Computed values

ScAlO3 perovskite (space group Pnma), (001) surface, 9.9 Å film
functional: PBE
ionization energy: 6.3 eV

SnSiGe2 (space group Pm), Sb substituting for Ge (site 4 of 6), 8.33% Sb
functional: r2SCAN
remark: doubtful
density of states within about 0.4 eV of the Fermi level: 0.153 states/eV per atom

rhombohedral AlAg (space group R-3m)
functional: optB88-vdW
density of states within about 0.2 eV of the Fermi level: 0.360 states/eV per atom

GeSb2Se2Te2 (space group R-3m), P substituting for Se, 1 in 8
functional: PET-OMat-S (machine-learned potential)
substitution energy: 0.8 eV

Ga2AlInAsSb3 (space group Cm)
functional: PET-OMat-S (machine-learned potential)
shear modulus (Hill average): 25.69 GPa
Young's modulus (Hill average): 64.94 GPa
highest zone-centre vibration of the computed cell: 296.4 cm⁻¹
energy of mixing from Ga2Al2AsSb3 and Ga2In2AsSb3 in the Cm structure: 14.12 meV/atom
Poisson's ratio (Hill average): 0.264
Vickers hardness (empirical estimate): 3.879 GPa

tetragonal CuAg2Mo2 (space group I4mm)
functional: PBE
lattice constant a: 2.697 Å
lattice constant c: 21.43 Å

TiSnSe4 (space group Imma)
functional: MACE-MPA-0 (machine-learned potential)
remark: without LO-TO splitting
highest zone-center phonon frequency: 245 cm-1

PdSbTe (space group P213)
functional: optB86b-vdW
density of states within about 0.4 eV of the Fermi level: 0.451 states/eV per atom

trigonal Ge5Sn3 (space group P3m1)
functional: PBE
lattice constant a: 4.309 Å
lattice constant c: 14.12 Å

cubic calcium fluoride (CaF2) (space group Fm-3m), (111)-oriented surface, 12.6 Å thick film
functional: r²SCAN+D4
ionization energy: 8.5 eV
experimental value: CaF2 (Fm-3m): ionisation energy = 11.96 eV (printed as work function, Fermi energy plus half the gap)

tetragonal Cu3Co3Fe2 (space group P4mm), Zn replacing Cu (Zn_{Cu}) (next to 4 Co, 4 Cu and 4 Fe), with 8.33% zinc
functional: PBEsol
lattice constant a: 3.565 Å
lattice constant c: 6.927 Å
mean distance from the doped site to its 12 nearest neighbours: 2.515 Å
change in volume per atom: 0.205 %

rhodium metal (Rh), (111)-oriented surface, 6.6 Å thick film
functional: PBE
mean distance to the nearest neighbour: 2.658 Å
distance between the film's outermost nuclei: 4.300 Å
shortest distance between two atoms: 2.658 Å